First-principles data

compound & space group & theory & total magnetic moment per atom [μB/atom] \\
\hline
Sr2LaIr8Ge6Si2Bi & #123 & r²SCAN & 0.0 \\